methylated amorphous SiO2 with 2.8 Si-CH3/nm² and 1.4 OH/nm² (model of SiOCH), reaction O-H* + Mo(NtBu)2(NMe2)2 → O-Mo(NtBu)2(NMe2)* + HNMe2 (Mo(NtBu)2(NMe2)2 = bis(tert-butylimido)bis(dimethylamido)molybdenum), 1.45 nm² surface unit cell | ωB97M-V//r2SCAN+rVV10 (remark: r2SCAN+rVV10 missed its lab check on barriers; one patch of a glass that a learned potential made; the slab may have a lower form) | activation barrier from the adsorbed state: 0.26 eV | apparent barrier (transition state vs. separated reactants): -0.85 eV
otherwise H-terminated Ge(001)-(2×1), reaction Ge2H6(g) → Ge2H5* + H* (dissociative adsorption) at the two atoms of one dimer (bare Ge and bare Ge), surface cell area 2.56 nm² | rev-vdW-DF2//r2SCAN+rVV10 (remark: r2SCAN+rVV10 missed its lab check on barriers) | activation energy from the adsorbed state: 0.60 eV | apparent activation energy (TS relative to the separated reactants): 0.12 eV | energy barrier of the reverse step: 1.74 eV | energetic span δE, max(E_j − E_i) with state j after state i: 0.60 eV
(0001)-oriented β-Si3N4 surface exposing 6.0 Si-H sites/nm² and 6.0 NH sites/nm², reaction N-H* + RuO4 → N-RuO3(OH)*, 1.50 nm² surface unit cell | r2SCAN+rVV10 (remark: this method missed its lab check on barriers; an electron probably moves on adsorption) | activation barrier from the adsorbed state: 1.71 eV
Cl-terminated Si(001)-(2×1) under −3.0% in-plane strain, reaction SiCl2(g) + Cl* → SiCl3* (insertion in a surface bond) at a surface Si atom, surface cell area 2.22 nm² | r2SCAN+rVV10 (remark: not checked against measurements) | activation energy from the adsorbed state: 0.40 eV | apparent activation energy (TS relative to the separated reactants): 0.11 eV | energy barrier of the reverse step: 1.54 eV | energetic span δE, max(E_j − E_i) with state j after state i: 0.40 eV